Simulation summary

Calculations on 1T-tin(IV) selenide with GLLB-SC yield a calculated bandgap energy of 0.86 eV. In experiments on it, the band gap is 1.03 eV (n-type).

Calculations on ZnTe [F-43m] (+1.5% biaxial strain in the (110) plane) with DFT-PBEsol (remark: doubtful) yield a static k value of 11.8. In experiments on unstrained ZnTe (sphalerite, F-43m), the static permittivity is 9.67.

With GW (G₀W₀@PBE), we obtain for cubic rubidium selenide a calculated direct band gap of 3.618 eV.

Calculations on PdPtGeSi [Pm] with DFT-PBE yield an average volume per atom of 16.0 Å³/atom.

With optB88-vdW, we obtain for Y<sub>2</sub>PbZrO<sub>6</sub> [R32, No. 155] a heat of formation of -3.14 eV per atom.

With HSE06@PBE, we obtain for Y<sub>4</sub>MgZnS<sub>8</sub> [F-43m, No. 216] (external pressure of 0.5 GPa) a calculated direct band gap of 2.203 eV.

With LDA+U, we obtain for cobalt monoxide (CoO) [I-4m2, No. 119] (under +2.4% shear between [110] and [001]) a maximum atom-resolved spin moment of 2.562 Bohr magnetons. Experiment gives unstrained CoO (rock salt, Fm-3m) an ordered moment of 3.8 μB (for Co).

Calculations on In<sub>2</sub>GaAlSe<sub>6</sub> [P-6m2, No. 187] with DFT-PBEsol (remark: without LO-TO splitting) yield a highest Γ-point phonon frequency of 353 cm^-1.

With AM05, we obtain for NaCl-type barium sulphide (+1% [110] uniaxial strain) a strain energy E<sub>s</sub> of 0.583 meV per atom and a uniaxial tensile stress (negative in compression) of 0.577 GPa.

With DFT-PBEsol, we obtain for ZrHf<sub>3</sub>N<sub>4</sub> [R-3m, No. 166] a density of states within about 0.2 eV of the Fermi energy of 0.305 states/eV per atom.

Calculations on GeSn<sub>3</sub>O<sub>4</sub> [P4mm, No. 99] (external pressure of 3 GPa) with DFT-PBE yield a lattice parameter a of 5.327 Å, a cell length c of 4.607 Å, a density of 6.259 g/cm^3, a nearest-neighbor distance averaged over all atoms of 2.144 Å and an average distance from the Ge site to its 4 nearest neighbors of 2.088 Å.

Calculations on HfW<sub>3</sub>Se<sub>8</sub> [P1, No. 1] with MACE-MPA-0 (machine-learned potential) yield a minimum optical phonon frequency ω<sub>min</sub> at the Γ point (imaginary modes negative) of 58.15 cm^-1.